Calculated properties

| formula | symmetry | system | method | remark | result |
|---|---|---|---|---|---|
| PtS-type OPt | - | Br_i | DFT-r2SCAN | - | volume change on inserting one Br atom 27.6 Å^3; M_tot(host cell + one Br atom) − M_tot(host cell) 0.00 μ_B |
| rhombohedral CHf5N4 | R-3m, rhombohedral | Br_i | DFT-r2SCAN | with one N atom pushed out of its site | volume change on inserting one Br atom 28.8 Å^3 |
| HfTaN2 | Pbcm | interstitial Br | DFT-r2SCAN | - | volume change on inserting one Br atom 30.3 Å^3; M_tot(host cell + one Br atom) − M_tot(host cell) 0.00 μ_B |
| cubic Hf3MgN4 | Pm-3m, cubic | Br_i | DFT-r2SCAN | - | volume change on inserting one Br atom 28.9 Å^3; M_tot(host cell + one Br atom) − M_tot(host cell) 0.00 μ_B |
| wolframite-type NbO4Sc | - | Br_i | DFT-r2SCAN | with one O atom pushed out of its site | volume change on inserting one Br atom 15.5 Å^3 |
| tetragonal Ba2Nb5O9 | P4/mmm, tetragonal | Br_i | DFT-r2SCAN | with one O atom pushed out of its site | volume change on inserting one Br atom 29.3 Å^3 |